{"formula": "AgFeCr2O8", "sg": "P-3m1, no. 164", "xc": "r2SCAN+U shifted to the HSE06 gap", "RI at 589 nm (polarization ⊥ c)": 2.57, "c-axis refractive index at 589 nm": 2.44}
{"formula": "Ba2CuReO6", "sg": "R-3m, no. 166", "xc": "r2SCAN shifted to the HSE06 gap", "calculated E_onset − Eg [eV]": 0.03, "direct-transition absorption onset at α = 10 × 10⁴ cm⁻¹ [eV]": 1.82, "optical absorption coefficient for vertical transitions at a wavelength of 589 nm [per μm]": 25, "ideal solar cell efficiency η (thickness L = 0.5 μm, direct absorption) [%]": 28.7}
{"formula": "glaserite-type Rb3LuV2O8", "xc": "r2SCAN shifted to the HSE06 gap", "direct-transition absorption onset at α = 1 × 10⁴ cm⁻¹ [eV]": 5.12, "calculated E_onset − Eg [eV]": 0.13, "direct-transition absorption onset at α = 10 × 10⁴ cm⁻¹ [eV]": 5.34, "optical absorption coefficient for vertical transitions at a wavelength of 589 nm [per μm]": 0.00, "ideal solar cell efficiency η (thickness L = 0.5 μm, direct absorption) [%]": 0.0}
{"formula": "TbAu2Si2", "sg": "I4/mmm", "xc": "DFT (r2SCAN)", "cell volume per atom [A^3/atom]": 18.4}
{"formula": "Ni3Ga7", "sg": "Im-3m, no. 229", "xc": "DFT (r2SCAN)", "N(EF) [per eV per atom]": 0.21}
{"formula": "Pd3CuGa", "sg": "Cmcm, no. 63", "xc": "DFT (r2SCAN)", "C44 [GPa]": 90.3, "C55 [GPa]": 45.1, "C66 [GPa]": 89.4}
{"formula": "BiPaMoO6", "sg": "P-31c, no. 163", "xc": "DFT (r2SCAN)", "ab-plane hole mass [m_e]": 14, "mh* along c [m_e]": 17}
{"formula": "V3W3Al2", "sg": "R32, no. 155", "xc": "DFT (r2SCAN)", "ε″ (interband, 3 eV)": 22, "ε″ (interband, 5 eV)": 11}
{"formula": "CuZn(OH)3Cl", "sg": "P2_1/m, no. 11", "xc": "r2SCAN+U+rVV10", "Zn quadrupolar coupling constant CQ (absolute value) [MHz]": 15.5, "max. NQR freq. (Zn) [MHz]": 4.49, "EFG Vzz (Cl) [×10²¹ V/m²]": 4.16, "Cl quadrupolar asymmetry parameter ηQ": 0.54, "Cl quadrupolar coupling constant CQ (absolute value) [MHz]": 8.22, "max. NQR freq. (Cl) [MHz]": 4.31}
{"formula": "ScMn4Si2", "sg": "Cmmm, no. 65", "xc": "DFT (r2SCAN)", "Sc 3d contribution to N(EF) in states per eV per Sc atom": 0.40, "Mn 3d contribution to N(EF) in states per eV per Mn atom": 0.38, "Si 3p contribution to N(EF) in states per eV per Si atom": 0.11}
{"formula": "ZnCoO3", "sg": "P-1, no. 2", "xc": "r2SCAN+U shifted to the HSE06 gap", "589 nm refractive index for polarization 20° off the c-axis": 2.90, "refractive index n at 61° from [010] (λ = 589 nm)": 3.19, "RI at 589 nm (vibration direction 23° from a)": 3.31}
{"formula": "batisite (Na2BaTi2Si4O14)", "sg": "Ima2, no. 46", "xc": "r2SCAN shifted to the HSE06 gap", "direct-transition absorption onset at α = 1 × 10⁴ cm⁻¹ [eV]": 5.47, "calculated E_onset − Eg [eV]": 0.14, "direct-transition absorption onset at α = 10 × 10⁴ cm⁻¹ [eV]": 5.90, "optical absorption coefficient for vertical transitions at a wavelength of 589 nm [per μm]": 0.00, "ideal solar cell efficiency η (thickness L = 0.5 μm, direct absorption) [%]": 0.0}
{"formula": "SrPb4Se5", "sg": "Immm", "xc": "r2SCAN+rVV10 shifted to the HSE06 gap", "calculated E_onset − Eg [eV]": 0.16, "direct-transition absorption onset at α = 10 × 10⁴ cm⁻¹ [eV]": 2.11, "optical absorption coefficient for vertical transitions at a wavelength of 589 nm [per μm]": 9.9, "ideal solar cell efficiency η (thickness L = 0.5 μm, direct absorption) [%]": 28.9}
{"formula": "Na2Bi(AsO4)(CO3)", "sg": "P21/m", "xc": "DFT (r2SCAN)", "closest C–O contact distance [Å]": 1.24, "closest As–O contact distance [Å]": 1.67, "closest Bi–O contact distance [Å]": 2.26, "closest Na–O contact distance [Å]": 2.32}
{"formula": "MgZrCu", "sg": "P-62m, no. 189", "xc": "DFT (r2SCAN)", "volume-normalized absorption cross section of a small nanosphere in water (400–700 nm) [μm²/μm³]": 21, "volume-normalized absorption cross section of a small nanosphere in water (700–1350 nm) [μm²/μm³]": 4.0}
{"formula": "GdPSe2S2", "sg": "P-1, no. 2", "xc": "r2SCAN+rVV10", "magnetization M [μB per atom]": 0.00}
{"formula": "Li5FeSi2O8", "sg": "C2, no. 5", "xc": "r2SCAN+U", "hole eff. mass (19° from [10−1]) [m_e]": 4.8, "effective mass of holes in the b direction [m_e]": 5.6}
{"formula": "La2AmO5", "sg": "C2/c, no. 15", "xc": "hybrid DFT (HSE06)", "calculated band-gap energy [eV]": 2.66}
{"formula": "Sc2Rh4Pt2B", "sg": "I4/mmm, no. 139", "xc": "DFT (r2SCAN)", "N(EF) [per eV per atom]": 0.72}
{"formula": "Zr2Ag", "sg": "P4/nmm, no. 129", "xc": "DFT (r2SCAN)", "EFG Vzz (Ag) [×10²¹ V/m²]": -4.36, "Ag quadrupolar asymmetry parameter ηQ": 0.00}
{"formula": "Li3Mg2US6", "sg": "C2/m, no. 12", "xc": "DFT (r2SCAN)", "EFG Vzz (Mg) [×10²¹ V/m²]": 0.081, "Mg quadrupolar asymmetry parameter ηQ": 0.46, "Mg quadrupolar coupling constant CQ (absolute value) [MHz]": 0.390, "max. NQR freq. (Mg) [MHz]": 0.113}
{"formula": "SrIn2SnCl6", "sg": "R3, no. 146", "xc": "r2SCAN + SOC", "spin splitting of the valence band [meV]": 0.00, "spin splitting of the conduction band [meV]": 0.00}
{"formula": "InTiVBr6", "sg": "C2, no. 5", "xc": "r2SCAN+U+rVV10", "magnetization M [μB per atom]": 0.44}
{"formula": "RhAsP", "sg": "P2_1/c, no. 14", "xc": "DFT (r2SCAN)", "electron DOS effective mass [m_e]": 4.2, "300 K effective density of conduction-band states NC [cm⁻³]": 2.2e+20, "splitting between the lowest and second-lowest conduction bands [eV]": 0.00, "hole eff. mass [m_e]": 0.31, "hole density-of-states effective mass [m_e]": 0.89, "effective valence band density of states (300 K) [cm⁻³]": 2.1e+19}